DFT results

HSE06 hybrid DFT gives rhombohedral AlTm3O6 (space group R-3, No. 148) (remark: 4f levels left out) a theoretical E_g^dir of 6.57 eV and a theoretical E_g (with SOC) of 6.33 eV.
HSE06 hybrid DFT predicts that orthorhombic CdY2Se4 (space group Pnma, No. 62) has a theoretical band gap E_g of 2.72 eV.
r2SCAN meta-GGA gives hexagonal Al3Ni2La (space group P6/mmm, No. 191) a spin polarization P of the electric current (P < 0 for minority spin) of 0.00 %, a minimum plasma frequency over all directions of 4.79 eV, a ħω_p (largest principal component) of 4.97 eV, a ρλ product of 11.3 10⁻¹⁶ Ω m², a ρλ along the best axis of 10.9 10⁻¹⁶ Ω m² and a worst-axis ρλ product of 12.3 10⁻¹⁶ Ω m².
r2SCAN meta-GGA predicts that Mn7Ni2Ga7 (space group Pmm2) has a calculated density of 7.52 g/cc, a formation energy with respect to competing phases of 43 meV atom⁻¹, an atomization energy per atom of 3.48 eV/atom and a total DOS at the Fermi energy of 0.38 per eV per atom.
vdW-DF-cx gives trigonal GeNF (space group P-3m1, No. 164) a mean atomic volume of 13.7 Å³/atom.
r2SCAN meta-GGA gives NaLi8Co12Al15 (space group Cmmm) an E_form of -0.36 eV/atom.
r2SCAN meta-GGA predicts that trigonal W8TaGaSe3S15 (space group P-3m1, No. 164) has a theoretical band gap E_g of 1.52 eV.
the study of a defect (r2SCAN, against HSE06's band edges) predicts that Hf_Ta in sulvanite-type copper tantalum selenide has a defect formation energy for a midgap Fermi level, minimized over the allowed atomic chemical potentials of 0.03 eV.
GGA-PBEsol gives orthorhombic SrBaSiO4 (space group P212121, No. 19) an E_form of -3.11 eV/atom.
band alignment in G0W0 (on r2SCAN's bands) gives orthorhombic Ga7P7H3Cl3(010) (space group Pmn21, No. 31) an IP (G0W0) of 7.32 eV and a G0W0 electron affinity of the most stable surface of 4.37 eV.
r2SCAN+rVV10 predicts that monoclinic Hf2CI2 (space group C2/m, No. 12) (spin polarisation off) has a calculated density of 8.72 g/cc, an atomization energy per atom of 5.76 eV/atom and a total DOS at the Fermi energy of 0.393 per eV per atom.
r2SCAN meta-GGA predicts that the (111) surface of HfTaTc2 (space group Fm-3m) has a surface energy per unit area of 3.17 J m⁻².
r2SCAN meta-GGA gives orthorhombic AlBiO3(120) (space group Pmc21, No. 26) a surface energy per unit area of 1.14 J m⁻².
derived from HSE06, and from the study of doping limits (r2SCAN+rVV10, against HSE06's band edges) gives monoclinic GaNaGe2Se6 (space group Cc, No. 9) a separation of the n-type and p-type Fermi-level pinning energies of 0.93 eV.
HSE06 hybrid DFT gives monoclinic Bi2AgCuNa4 (space group C2/m, No. 12) a theoretical E_g^dir of 1.05 eV and a theoretical E_g (with SOC) of 0.64 eV.
r2SCANh predicts that Mg3SbN (space group Pm-3m) has a mean atomic volume of 16.3 Å³/atom.
r2SCAN+rVV10 gives trigonal BaK2O2 (space group P-3m1, No. 164) a mean atomic volume of 20.7 Å³/atom.
r2SCAN meta-GGA gives Au4Al3 (space group I4/mmm) a K_0 of 124 GPa.
r2SCAN+rVV10 gives Cs9SbTe3 (space group P4/mmm) an E_form of -1.01 eV/atom.
r2SCAN meta-GGA gives rhombohedral magnesium aluminate (space group R3m, No. 160) a shear modulus of 103 GPa and an elastic modulus (E) of 264 GPa. As measured, MgAl2O4 (spinel, Fd-3m) has a shear modulus of 108.3 GPa (single crystal, 298 K, natural crystal, isotropic Hashin-Shtrikman average of single-crystal constants, rectangular parallelepiped resonance) and a Young's modulus of 260 GPa (typical, dense ceramic).
the study of a defect (r2SCAN, against HSE06's band edges, with one trapped carrier's self-interaction removed) gives Na_Ca in tetragonal Bi4Ca12SrSe2Br10 (space group I4/mmm, No. 139) a defect formation energy for a midgap Fermi level, minimized over the allowed atomic chemical potentials of 0.12 eV.
r2SCAN+rVV10 gives tetragonal AlCd2SbCl4 (space group I41/a, No. 88) a theoretical band gap E_g of 2.29 eV.
r2SCAN meta-GGA predicts that orthorhombic Zn2CuNi(101) (space group Pmmn, No. 59) (spin polarisation off) has a surface energy per unit area of 1.53 J m⁻².
r2SCAN+rVV10 predicts that the (321) surface of Cs3LaF6 (space group Ia-3) (remark: perhaps lowered by a distortion) has a surface energy per unit area of 0.35 J m⁻².